| Crystal | Space group | Case | Theory | Remark | Result |
|---|---|---|---|---|---|
| MoP | P-6m2 | cobalt impurity atoms dissolved, rich limits set by the pure elements or spontaneous vacancies, ignoring other compounds | r2SCAN meta-GGA | not checked against measurements | activation energy for interstitial diffusion at equilibrium under Mo-rich conditions, referenced to the most stable site 2.91 eV; activation energy for interstitial diffusion at equilibrium under P-rich conditions, referenced to the most stable site 4.32 eV |
| TaN | P-6m2 | WC-type structure, under a constant hydrostatic pressure of 4 GPa, in tension along [0001], other stresses relaxed, stress and strain counted from the hydrostatic state | r2SCAN meta-GGA | - | lateral strain ε_lat parallel to [2-1-10] at 1% axial extension -0.2 %; lateral strain ε_lat parallel to [2-1-10] at 2.5% axial extension -0.4 %; lateral strain ε_lat parallel to [2-1-10] at 5% axial extension -0.8 %; lateral strain ε_lat parallel to [2-1-10] at 7.5% axial extension -1.1 %; lateral strain ε_lat parallel to [2-1-10] at 10% axial extension -1.3 %; lateral strain ε_lat parallel to [2-1-10] at 12.5% axial extension -1.6 % |
| orthorhombic Hf₀.₅Zr₀.₅O₂ sandwiched between W(001) electrodes with 6.0 additional O atoms/nm² | - | Hf atom (bonded to 7 O at 2.09 to 2.27 Å; 2.3 Å from the defect's centre; 2.8 Å into the orthorhombic Hf0.5Zr0.5O2 from the electrode's outer plane that the polarization points away from) at an O vacancy (3.9 Å into the orthorhombic Hf0.5Zr0.5O2 from the electrode's outer plane that the polarization points away from) in a stack | LAK ΔSCF on r2SCAN geometries | atoms' shifts narrowly missed their lab check; one small model of the interface; the stack has a lower, rebuilt form; includes a wider rearrangement of the stack; a final state screened by an electron from the metal, up to 1 eV under the poorly screened one; the shift's zero is unsure by a few tenths of an eV; the frozen core made Hf's shifts 21% too large in test molecules | core-level Hf 4f binding-energy shift (relative to the mean line 3 to 5.5 Å from the metal in the orthorhombic Hf0.5Zr0.5O2 without the defect) -0.13 eV |
| C dangling bond (backed by three Si, a C adatom over a second-layer C) with added H near the interface of SiO2 on the polar faces of 4H-SiC | - | 0.4 Å into the amorphous SiO2 from interface 1, the Si face, (0001), of 4H-SiC against SiO2 | HSE06 hybrid DFT | one site in one model; a lower structure may be missing; the defect moves or rebonds away from this site; this method missed its lab check | (+2/0) charge transition level above the VBM of 4H-SiC 0.52 eV |
| the gas-phase dissociative electron attachment e⁻ + SiH2MeCl → SiH2Me⁻ + Cl | - | - | ωB97M-V//ωB97X-D3(BJ) | not checked against measurements | thermochemical onset at 0 K 3.70 eV |
| zinc-blende BP | F-43m | C substitutional on B, charge +1, no free-carrier scattering, 1e20 defects/cm³ | PBEsol (partly with r2SCAN force constants) + T-matrix and Boltzmann transport | the same calculation in r2SCAN missed its lab check on dopants that give free carriers | κ_L at 200 K 879 W m-1 K-1; κ_L at 400 K 314 W m-1 K-1; κ_L at 600 K 190 W m-1 K-1 |
| the reaction CNH* → NH* + C* on Ni/Si-terminated NiSi(111) | - | - | r2SCAN+rVV10//rev-vdW-DF2 | the same calculation in rev-vdW-DF2 missed its lab check | activation energy (E_a) relative to the adsorbed reactant state 1.42 eV |
| Si₄O₅N₂-covered Si(001) | - | Si atom (bonded to 1 O at 1.67 Å, 1 H at 1.73 Å, 1 N at 1.75 Å and 2 Si at 2.36 to 2.41 Å; bonded to the added H; 0.8 Å into the Si from the interface) at interstitial H (charge -1; 1.9 Å into the Si from the interface) in a stack | PBEsol ΔSCF on HSE06 geometries | atoms' shifts narrowly missed their lab check; one small model of the interface; the frozen core made Si's shifts 12% too large in test molecules | Si 2p core-level shift relative to the mean binding energy inside defect-free Si 0.53 eV; silicon 2p chemical shift excluding final-state screening, referred to the average photoemission line inside the Si without the defect 0.06 eV; ΔBE(Si 2p), final-state term, w.r.t. mean line inside defect-free Si 0.47 eV |
| exit-channel complex of the gas-phase PtF₆ + H → PtF₅ + HF abstraction | - | doublet | PW6B95-D3(BJ)//ωB97X-D3(BJ) | not checked against measurements; strong spin-orbit coupling is left out | 298 K enthalpy referenced to the isolated reactants -455.6 kJ mol⁻¹ |
| amorphous SiO2 with 4.1 OH per nm² | - | reaction Ru(tmm)(CO)3 → Ru(tmm)(CO)2* + CO (Ru(tmm)(CO)3 = tricarbonyl(trimethylenemethane)ruthenium) at a full inhibitor layer of pivalic acid (bound by tBuCOOH + OH* → C5H9O2* + H2O; 2.8 per nm²), less one molecule per cell,, 1.45 nm² cell | r2SCAN+rVV10 | not checked against measurements; one patch of a glass that a learned potential made; the slab has a lower form | ΔE‡ relative to the separated reactants 1.18 eV; activation energy from the adsorbed state 1.90 eV; shift of the transition-state energy by the inhibitor, inhibited less uninhibited surface, each at its best site 0.15 eV; reaction energy to the adsorbed products, relative to the separated reactants 0.77 eV; reaction energy between isolated reactants and isolated products 1.08 eV |
| gas-phase silylation Ta((CH3)3CN)(N(CH3)2)3 + SiH4 → Ta((CH3)3CN)(N(CH3)2)2(SiH3) + HN(CH3)2 | - | - | transition-state theory with Eckart tunneling on ωB97M-V//ωB97X-D3(BJ) | not checked against measurements | log10 rate constant (cm3 molecule-1 s-1, 100 °C, high-P limit) -30.2; log10 rate constant (cm3 molecule-1 s-1, 200 °C, high-P limit) -26.5; log10 rate constant (cm3 molecule-1 s-1, 300 °C, high-P limit) -24.0; log10 rate constant (cm3 molecule-1 s-1, 400 °C, high-P limit) -22.2 |
| bare W(110) vs. amorphous Si₃N₄ (4.3 nm⁻² NH₂, 4.3 nm⁻² NH) | - | initial uptake of MoOF4 after the inhibitor aniline (100 Pa; a layer with a one-molecule gap in each cell wherever it stays), precursor at 10 Pa | transition-state theory on optB88-vdW//r2SCAN+rVV10 (no better than guessing on published processes) | r2SCAN+rVV10 missed its lab check on sticking probabilities; first steps on ideal surfaces, not a film's selectivity; one patch of a glass that a learned potential made; the slab has a lower form; this approach missed its lab check on selectivity; uptake on W(110) may be too high | orders of magnitude by which uptake on W(110) is faster than on Si₃N₄ at 250 °C 0.0; orders of magnitude by which uptake on W(110) is faster than on Si₃N₄ at 400 °C 0.0; orders of magnitude by which uptake on W(110) is faster than on Si₃N₄ at 550 °C 0.0 |
| indium gallium oxide (amorphous, 2 In per 1 Ga) | - | O atom (bonded to 2 In and 1 Ga at 1.85 to 2.15 Å) (the lower in coupling of 2 such), defect-free, quenched sample 2 | r2SCAN with semicore states | such values missed their lab check; a learned potential made the glass | ¹⁷O quadrupolar coupling constant C_Q 4.35 MHz |
| YAG (Y₃Al₅O₁₂) | Ia-3d | La substitutional on Y, with the pure elements as reservoirs | HSE06 hybrid DFT | a hybrid suits this metal reservoir poorly; not checked against measurements | defect formation energy at mid-gap 0.92 eV; energetically most favorable charge state, Fermi level halfway between VBM and CBM 0.00 e; defect formation energy ΔH_D,q (q = 0, E_F = E_V) 0.92 eV |
| SiH₃(NiPr₂) adsorbed on the clean m-ZrO₂(-111) surface | - | coverage 0.75 per nm², intact | r2SCAN+rVV10 | not checked against measurements | adsorption energy (negative if bound) -1.26 eV |
| O₃ on (2×1) Si₀.₅Ge₀.₅(100) with the dimer dangling bonds saturated by chlorine, one Cl per dimer atom | - | coverage 0.82 per nm², intact | RPBE-D3//r2SCAN+rVV10 | not checked against measurements; one random arrangement of the alloy; at best metastable, as a reacted form is lower in r2SCAN+rVV10; a bond of the surface opens | adsorption energy (negative if bound) -0.73 eV |
| Pd2As | Cmc21 | r2SCAN structure, axes a < c < b | PBEsol + Boltzmann transport with a constant mean free path | the same calculation in r2SCAN missed its lab check | initial slope dρ_H/dB of the ordinary Hall resistivity for B ∥ a at 295 K (negative if electron-like) -10.4 ×10⁻¹⁰ m³/C; ordinary Hall coefficient for B ∥ b and ω_cτ ≪ 1 at 295 K (R_H < 0 for electrons) 0.936 ×10⁻¹⁰ m³/C; ordinary Hall resistivity per unit field ρ_H/B at 295 K for weak B along c (negative for electron-like conduction) 3.65 ×10⁻¹⁰ m³/C; directional mean of the ordinary Hall coefficient for ω_cτ ≪ 1 at 295 K (R_H < 0 for electrons) -1.95 ×10⁻¹⁰ m³/C |
| an isolated pair of neutral F and In atoms | - | lowest electronic state found | scalar-relativistic r2SCAN | - | HOMO energy at 1.1 Å -3.01 eV; HOMO energy at 1.2 Å -3.90 eV; HOMO energy at 1.3 Å -4.61 eV; HOMO energy at 1.4 Å -5.15 eV; HOMO energy at 1.5 Å -5.56 eV; HOMO energy at 1.6 Å -5.89 eV |
| cubic Y₂O₃ | - | Pd substitutional on Y, on the 8a site with 6 O neighbours at a mean 2.28 Å, with the pure elements as reservoirs | HSE06 hybrid DFT | a hybrid suits this metal reservoir poorly; not checked against measurements | defect formation energy at mid-gap 9.10 eV; energetically most favorable charge state, Fermi level halfway between VBM and CBM -1 e; defect formation energy ΔH_D,q (q = +1, E_F = E_V) 7.26 eV; defect formation energy ΔH_D,q (q = 0, E_F = E_V) 9.46 eV; defect formation energy ΔH_D,q (q = -1, E_F = E_V) 11.93 eV; defect formation energy ΔH_D,q (q = -2, E_F = E_V) 15.68 eV |
| gaseous NbCl | - | name: niobium monochloride | binary-encounter-Bethe (BEB) theory on Hartree-Fock orbitals with an ωB97M-V threshold | not checked against measurements; Hartree-Fock's electronic state may differ from DFT's | peak total electron-impact ionisation cross-section 9.17 Å²; electron energy at the peak of the ionisation cross section 61 eV |
| the gas-phase dissociative electron attachment e⁻ + SiF(OMe)2 → Si(OMe)2 + F⁻ | - | - | ωB97M-V//ωB97X-D3(BJ) | not checked against measurements | thermochemical onset at 0 K 1.02 eV |
| a single Cu adatom on one layer of pseudomorphic Co on Cu(111) | - | - | DFT (PBEsol) | the added element's arrangement is assumed | minimum adatom–Co distance in the ground-state adsorption geometry 2.34 Å; perpendicular height over the clean surface's highest atom, in the most favorable site 1.77 Å; Bader charge q in the most favorable site 0.01 e; size of the adatom's Hirshfeld spin moment at its lowest-energy binding site 0.13 μB; E_hcp − E_fcc -0.014 eV |
| the gas-phase dissociative ionization e⁻ + InHMe2 → InHMe + CH3⁺ + 2 e⁻ | - | - | CCSD(T)//ωB97X-D3(BJ) | not checked against measurements | thermochemical onset at 0 K 12.54 eV |
| a shorted capacitor of tetragonal (P4mm) BaTiO3 (001) between SrO-ended SrRuO3(001) electrodes | - | 17 cation planes thick, ending in TiO2, at -1% biaxial strain, cubic perovskite SrRuO3 strained to fit the film, abrupt single-domain model, planes counted from the interface that the polarization points away from | r2SCAN+rVV10 | not checked against measurements | electronic density of states D(E_F) in cation layer 13 6.8e-05 per eV per cation; electronic density of states D(E_F) in cation layer 14 1.2e-05 per eV per cation; electronic density of states D(E_F) in cation layer 15 0.0013 per eV per cation; electronic density of states D(E_F) in cation layer 16 0.0010 per eV per cation; electronic density of states D(E_F) in cation layer 17 0.036 per eV per cation |
| gas-phase reaction HCl + cyclo[OSiH2OSiH2OSiH2OSiH2] → HOSiH2OSiH2OSiH2OSiH2Cl | - | second reactant: a molecular model of a siloxane ring of four Si; surface modeled: silica | ωB97M-V//ωB97X-D3(BJ) | not checked against measurements; part of the path wasn't followed, so the barrier may be higher | H(TS) − H(separated reactants) at 298 K on the singlet (S = 0) surface 78.4 kJ mol⁻¹ |
| amorphous phase of In-Ga-Zn-O with 5:1:3 cation stoichiometry | - | O atom (bonded to 2 In, 1 Ga and 1 Zn; 2.85 Å from the defect) at an O vacancy holding one H (charge +1; as H on metal; the missing O was bonded to 3 In and 1 Ga; nearest metals Ga at 1.8 Å, In at 2.2 Å, In at 2.3 Å, In at 2.3 Å and In at 3.4 Å) | HSE06 on r2SCAN geometries | such values missed their lab check; a learned potential made the glass | ¹⁷O quadrupolar coupling constant C_Q 2.79 MHz |
| gas-phase negative-ion formation process NiS + e⁻ → S + Ni⁻ | - | - | r2SCAN-D4//ωB97X-D3(BJ) | not checked against measurements | thermochemical onset at 0 K 2.93 eV |
| diamond-cubic Ge | - | Cu on a lattice site, in its lowest form at each charge | HSE06 hybrid DFT | it may have changed its form | ΔE_form (-1% strain, uniaxial stress ∥ [110], q = -2, E_F at VBM, most stable orientation) -198 meV |
| O dangling bond (back-bonded to two Hf atoms) with added H near the amorphous HfO₂/monolayer WSe₂ interface | - | 1.1 Å into the amorphous HfO2 from interface 1 | HISS | one site in one model; a lower structure may be missing; not checked against measurements | binding energy (positive if bound) relative to a free H atom (Fermi level at the VBM of monolayer WSe2) 4.03 eV; binding energy (positive if bound) relative to a free H atom (Fermi level at mid-gap of monolayer WSe2) 3.12 eV; binding energy (positive if bound) relative to a free H atom (Fermi level at the CBM of monolayer WSe2) 2.22 eV |
| amorphous InGaZnO₄ with a low mass density of 4.75 g cm⁻³ | - | Ga atom (neighbours O at 1.79, 1.82, 1.83 and 1.96 Å; nearest metal Zn at 3.17 Å; 2.59 Å from the defect) at interstitial H (charge +1; as a hydroxyl; nearest metals Zn at 2.5 Å, In at 2.6 Å, Ga at 2.6 Å, Zn at 2.6 Å and Zn at 2.8 Å) | HSE06 on r2SCAN geometries | such values missed their lab check; a learned potential made the glass; includes a lasting rearrangement of the glass | gallium-71 quadrupolar coupling C_Q 24.3 MHz; EFG asymmetry parameter η 0.76 |
| bare TiN(100) | - | ordered monolayer of the phosphonic acid C8H19O3P (R-PO(OH)2 → RPO3H* + ½ H2, R = octyl), 4.48 molecules per nm², 2 per cell | r2SCAN+rVV10 on rev-vdW-DF2 geometries | not checked against measurements | per-molecule reaction energy ΔE_r (from the uncoated surface and gaseous reactant, ΔE_r < 0 favorable) -4.01 eV; substrate workfunction (WF) before SAM deposition 2.78 eV |
| AlN(10-10), with one NH2 on each top Al and one H on each top N | - | reaction N-AlMeCl* + NH2 → N-AlCl(CH2)* + NH3 (hydrogen abstraction by a radical; following N-H* + AlMe2Cl → N-AlMeCl* + CH4; the grafted Al is bonded to one N and one NH2 of the surface), 0.93 nm² cell | transition-state theory on r2SCAN+rVV10 | not checked against measurements | log10 k for the surface reaction of the adsorbed reactant (k in s⁻¹, 300 °C) 10.4; log10 k for the surface reaction of the adsorbed reactant (k in s⁻¹, 400 °C) 10.5 |